First-principles data

## 3R graphite (C), +0.75% uniaxial strain along [11-20]
GFN1-xTB (tight binding) results
E_strained − E_unstrained: 1.582 meV per atom
axial stress under uniaxial loading (tensile positive): 7.880 GPa

## Ge4 Sn1 Te5 [Cm], -2% uniaxial strain along [100]
CHGNet 0.3.0 (machine-learned potential) results
remark: doubtful
E_strained − E_unstrained: 0.379 meV per atom
axial stress under uniaxial loading (tensile positive): -0.223 GPa

## C1 F1 Sr1 [C2/m], -4.5% biaxial strain in the (001) plane
r2SCAN meta-GGA results
E_strained − E_unstrained: 26.11 meV per atom
average of the two in-plane principal stresses (tension taken as positive): -5.369 GPa

## Ag4 Au3 [Immm], +1.5% uniaxial strain along [100]
SevenNet-l3i5 (machine-learned potential) results
E_strained − E_unstrained: 0.738 meV per atom
axial stress under uniaxial loading (tensile positive): 0.817 GPa

## In1 Pd4 Sc2 Zn1 [R-3m], +1.5% biaxial strain in the (11-20) plane
PET-OMAD-S (machine-learned potential) results
E_strained − E_unstrained: 4.116 meV per atom
average of the two in-plane principal stresses (tension taken as positive): 2.612 GPa

## Hg1 Mg3 Se8 Zn4 [P3m1], -3% biaxial strain in the (0001) plane
PET-MAD-S 1.6 (machine-learned potential) results
E_strained − E_unstrained: 14.45 meV per atom
average of the two in-plane principal stresses (tension taken as positive): -3.206 GPa

## Co1 Fe3 Si4 [R3], +1.2% biaxial strain in the (0001) plane
MACE-MPA-0 (machine-learned potential) results
E_strained − E_unstrained: 3.867 meV per atom
average of the two in-plane principal stresses (tension taken as positive): 4.718 GPa

## Co1 H6 Rb3 [Fm-3m], -1.2% biaxial strain in the (111) plane
SevenNet-l3i5 (machine-learned potential) results
E_strained − E_unstrained: 0.718 meV per atom
average of the two in-plane principal stresses (tension taken as positive): -0.587 GPa

## Bi1 Ge2 Sc3 Te8 [Pm], +1.5% uniaxial strain along [010], other dimensions held
rev-vdW-DF2 results
E_strained − E_unstrained: 1.364 meV per atom
axial stress under uniaxial loading (tensile positive): 1.013 GPa

## Hg1 Na2 S2 Sn1 Te2 [Fmm2], +1.5% uniaxial strain along [001], other dimensions held
PET-MAD-S 1.6 (machine-learned potential) results
E_strained − E_unstrained: 0.834 meV per atom
axial stress under uniaxial loading (tensile positive): 0.546 GPa

## Cr1 Ni3 [Pmmm], +1% biaxial strain in the (001) plane
MEAM (force field) results
E_strained − E_unstrained: 2.387 meV per atom
average of the two in-plane principal stresses (tension taken as positive): 3.370 GPa

## wolframite-type ScTaO4, -2.4% uniaxial strain along [010]
r2SCAN meta-GGA results
E_strained − E_unstrained: 3.996 meV per atom
axial stress under uniaxial loading (tensile positive): -4.260 GPa